Ta6Nb5 [C2/m] | r2SCAN | ΔHf 0.00 eV/atom
orthorhombic CaCu2GaGe [Imm2, no. 44] | TM (remark: doubtful: it includes the strain energy of another functional's geometry) | ΔHf -0.31 eV/atom
SrLa4Te5 [I4/mmm] | HSE06 (remark: doubtful: it includes the strain energy of another functional's geometry) | ΔHf -1.83 eV/atom
orthorhombic YScS3 [Cmcm, no. 63] | r2SCAN | ΔHf -2.32 eV/atom
Ge2HfTiO6 [R3m] | r2SCAN | ΔHf -2.51 eV/atom
monoclinic CdHg6SeTeS5 [Cm, no. 8] | r2SCAN | ΔHf -0.29 eV/atom
hexagonal Mg4Pt2InAl [P-6m2, no. 187] | SevenNet-0 (machine-learned potential) | ΔHf -0.62 eV/atom
orthorhombic In4AlP3Sb2 [Imm2, no. 44] | r2SCAN | ΔHf -0.31 eV/atom
monoclinic Au6AgIn3 [P21/m, no. 11] | optB86b-vdW (remark: doubtful: it includes the strain energy of another functional's geometry) | ΔHf -0.11 eV/atom
tetragonal CaRuB [P4/nmm, no. 129] | mBEEF (remark: doubtful: it includes the strain energy of another functional's geometry) | ΔHf -0.29 eV/atom
Zr4Pt4Si3Ge [Pm] | PET-OMat-S (machine-learned potential) | ΔHf -1.13 eV/atom
cubic Ru3Pt5Al8 [Pm-3m, no. 221] | HSE06 (remark: doubtful: it includes the strain energy of another functional's geometry) | ΔHf -1.10 eV/atom
tetragonal Sr4CaS5 [I4/mmm, no. 139] | mBEEF (remark: doubtful: it includes the strain energy of another functional's geometry) | ΔHf -2.41 eV/atom
monoclinic Cd4Zn2Se5Te [Cm, no. 8] | PBEsol | ΔHf -0.54 eV/atom
Ag4Hg2SeSI4 [Cm] | PBEsol+D3(BJ) (remark: doubtful: it includes the strain energy of another functional's geometry) | ΔHf -0.30 eV/atom
monoclinic Hf3PTe3 [P21/m, no. 11] | PBEsol | ΔHf -0.98 eV/atom
hexagonal Hf3Co2Ga4 [P-6, no. 174] | SevenNet-0 (machine-learned potential) (remark: doubtful: it relaxed to a cell whose proportions differ from the given one's by over 8%) | ΔHf -0.54 eV/atom
monoclinic La8As3PSe4 [C2, no. 5] | PET-OMAD-S (machine-learned potential) | ΔHf -1.71 eV/atom
trigonal Sc6SnPbS [P3m1, no. 156] | HSE06 (remark: doubtful: it includes the strain energy of another functional's geometry) | ΔHf -0.74 eV/atom
monoclinic CsPdBr3 [C2/m, no. 12] | r2SCAN+SOC (remark: doubtful: it includes the strain energy of another functional's geometry) | ΔHf -1.19 eV/atom
BaAg2VSe2S2 [C2] | SevenNet-l3i5 (machine-learned potential) | ΔHf -0.84 eV/atom
tetragonal MgAl2Se4 [I-42m, no. 121] | SCAN (remark: doubtful: it includes the strain energy of another functional's geometry) | ΔHf -1.12 eV/atom
rhombohedral Pt3SO3 [R-3c, no. 167] | r2SCAN | ΔHf -0.44 eV/atom
orthorhombic Ti5Te [Cmmm, no. 65] | HSE06 (remark: doubtful: it includes the strain energy of another functional's geometry) | ΔHf -0.23 eV/atom